First-principles data

## ZnPt2In [Pmm2], +1% biaxial strain in the (010) plane
HSE12 results
theoretical band-gap energy: 0.00 eV

## AlCs2F6Rb [#148], constrained to the Cs2RbRhF6 lattice
PBEsol results
remark: without LO-TO splitting
maximum zone-center phonon frequency (no LO-TO splitting): 521 cm^-1

## Y3TiO [Pm-3m]
HSE06 results
remark: doubtful: it includes the strain energy of another functional's geometry
formation energy: -1.12 eV per atom

## Ga3Hf2N3Zr4 [#1]
r2SCAN results
average DOS within approximately ±0.4 eV of the Fermi level: 0.354 states/eV per atom
highest Γ-point phonon frequency of the simulation cell: 535.5 cm^-1
alloy formation enthalpy from the R3m parent compounds Hf2GaN and Zr2GaN: -1.169 meV/atom

## Ir4Mg3Zr [#229]
PET-OMat-S (machine-learned potential) results
lowest optical phonon frequency at Γ (imaginary shown as negative): 73.07 cm^-1

## Ga7P5Sb2 [#160], constrained to the In7P5Sb2 lattice
PBEsol results
remark: without LO-TO splitting
maximum zone-center phonon frequency (no LO-TO splitting): 278 cm^-1

## Al3P2Sb [#119]
PET-OMat-S (machine-learned potential) results
lowest optical phonon frequency at Γ (imaginary shown as negative): 79.67 cm^-1
directionally averaged lattice thermal conductivity κL at 300 K: 24.21 W/m·K
lattice thermal conductivity κ⊥ (normal to c) at 300 K: 28.62 W/m·K
directionally averaged lattice thermal conductivity at 300 K without isotope scattering: 24.47 W/m·K

## La3NOS2 [#12], shear strain of +0.75% between the [100] and [010] directions
r2SCAN results
E_strained − E_unstrained: 0.149 meV/atom
shear stress: 0.318 GPa